Simulation summary

hydroxylated α-cristobalite SiO2(101) (single silanols, 4.9 OH/nm²), band of the torsion of OH bonded to Hf (one mode per cell) at the reacting site before the step Hf-O-H* + ZrCl4 → Hf-O-ZrCl3* + HCl (earlier: HfCl4 binds at O-H and loses Cl as HCl, then H2O replaces the grafted group's Cl with OH, releasing HCl (three times)), 1.6 nm² cell by PBEsol (remark: such values missed their lab check in r2SCAN+rVV10; less sure, as it couples to atoms that were held) => wave number (harmonic) 419 cm-1
Si(001)-2×1 with all other surface sites capped by H, band of the Ge-B stretch of BH2 bonded to Ge and Si (mixed with the Si-B stretch of BH2 bonded to Ge and Si; motion of the slab's own bonds; one mode per cell) at the reacting site after the step B2H6(g) → BH3* + BH3(g) (at the two atoms of one dimer (bare Si and bare Ge)), 2.4 nm² cell by rev-vdW-DF2 (remark: the product may have lower forms) => wave number (harmonic) 482 cm-1
beta-Si3N4, defect pair of substitutional C on the Si site and substitutional P on the Si site (CSi–PSi), charge -3, C1 symmetry, local vibrational mode: the 2nd highest of 5 found about its light atoms, in a phonon gap by RPBE at r2SCAN's lattice (remark: its lab check passed, but had no case like this; the defect has a further local mode, which wasn't calculated; further local modes may be missing) => wave number within the harmonic approximation 810 cm-1